First-principles data

Q: What does r2SCAN, against HSE06's band edges give for a Ru_Ta center in LiTa3O8 (space group #14)?
A: The donor level below the CBM is 3.47 eV, the acceptor transition level relative to the valence band maximum is 2.96 eV and the distance of the deepest charge transition level from the closer band edge is 2.25 eV.

Q: What does a hydrogen-like model (on r2SCAN's band mass) give for a Zn_i center in In4Sn3O12 (space group #2) (remark: a hydrogen-like estimate)?
A: The donor level below the CBM is 0.01 eV and the distance of the deepest charge transition level from the closer band edge is 0.04 eV.

Task: estimate the r2SCAN, against HSE06's band edges result for interstitial N in SrZn2O3 (space group Immm).
Answer: donor level below the CBM 1.63 eV, acceptor transition level relative to the valence band maximum 1.90 eV and distance of the deepest charge transition level from the closer band edge 1.35 eV

Q: What does a hydrogen-like model (on r2SCAN's band mass) give for a H_i center in PtGe64 (space group #166) (remark: a hydrogen-like estimate)?
A: The donor level below the CBM is 0.00 eV and the distance of the deepest charge transition level from the closer band edge is 0.00 eV.

Task: estimate the r2SCAN, against HSE06's band edges result for Lu on Hf's site in HfTaN3 (space group Pnma).
Answer: donor level below the CBM 0.48 eV, acceptor transition level relative to the valence band maximum 0.05 eV and distance of the deepest charge transition level from the closer band edge 0.05 eV

Task: estimate the r2SCAN, against HSE06's band edges result for a Hf_Mg center in β-magnesium molybdate.
Answer: donor level below the CBM 1.08 eV and acceptor transition level relative to the valence band maximum 4.76 eV

Task: estimate the r2SCAN, against HSE06's band edges result for a V_O center in Lu2CdO4 (space group #227).
Answer: donor level below the CBM 1.24 eV and distance of the deepest charge transition level from the closer band edge 1.37 eV

Q: What does r2SCAN, against HSE06's band edges give for an Ag_Ca center in CaO3 (space group #41)?
A: The donor level below the CBM is 4.16 eV, the acceptor transition level relative to the valence band maximum is 1.40 eV and the distance of the deepest charge transition level from the closer band edge is 2.31 eV.